With MACE-MPA-0+D3(BJ) (machine-learned potential), we obtain for rutile SnO2 (-1% biaxial strain in the (001) plane) a strain energy of 2.167 meV per atom and an average in-plane stress (tensile positive) of -2.860 GPa.
With GFN1-xTB (tight binding), we obtain for orthorhombic B3N2P (Imm2, No. 44) (+1.6% uniaxial strain along [100], other dimensions held) a strain energy of 3.444 meV per atom and a σ_uniaxial (tensile > 0) of 8.683 GPa.
Calculations on Ba2HfTe4 (I4/mmm) (+1.6% biaxial strain in the (001) plane) with PBEsol yield a strain energy of 4.862 meV per atom and an average in-plane stress (tensile positive) of 1.310 GPa.
Calculations on orthorhombic ScGe2NbO6 (Amm2, No. 38) (-3% biaxial strain in the (001) plane) with PET-MAD-S 1.6 (machine-learned potential) yield a strain energy of 14.79 meV per atom and an average in-plane stress (tensile positive) of -5.877 GPa.
With r2SCAN, we obtain for ZrTiSn2S8 (C2/m) (-1.2% biaxial strain in the (001) plane) a strain energy of 2.401 meV per atom and an average in-plane stress (tensile positive) of -1.337 GPa.
Calculations on monoclinic ordered Mg0.5Cd0.5Cu2SiSe4 (Pm, No. 6) (-1% biaxial strain in the (001) plane) with CHGNet 0.3.0 (machine-learned potential) yield a strain energy of 0.638 meV per atom and an average in-plane stress (tensile positive) of -0.464 GPa.
With PET-OMat-S (machine-learned potential), we obtain for rhombohedral Co2Ni2Cu (R-3m, No. 166) (-3% biaxial strain in the (0001) plane) a strain energy of 28.42 meV per atom and an average in-plane stress (tensile positive) of -14.74 GPa.
With MACE-MPA-0+D3(BJ) (machine-learned potential), we obtain for monoclinic RuNiSi2 (P2_1, No. 4) (-0.8% uniaxial strain along [001]) a strain energy of 0.540 meV per atom and a σ_uniaxial (tensile > 0) of -1.860 GPa.
Calculations on wurtzite GaN (-2% biaxial strain in the (0001) plane) with GFN1-xTB (tight binding) yield a strain energy of 7.247 meV per atom and an average in-plane stress (tensile positive) of -4.615 GPa.
With PET-MAD-S 1.6 (machine-learned potential), we obtain for cubic Cu2O (Pn-3m, No. 224) (+1.6% biaxial strain in the (110) plane) a strain energy of 0.966 meV per atom and an average in-plane stress (tensile positive) of 0.792 GPa.
With MACE-MPA-0 (machine-learned potential), we obtain for monoclinic InZnSiN3 (Cc, No. 9) (+2.4% biaxial strain in the (001) plane, other dimensions held) a strain energy of 15.55 meV per atom and an average in-plane stress (tensile positive) of 7.975 GPa.
Calculations on an ultrathin sheet of Hf3SnSe2S6 (+0.75% biaxial strain in its plane) with r²SCAN+rVV10 yield a strain energy of 1.238 meV per atom and a mean in-plane 2D stress (positive = tensile) of 0.681 N/m.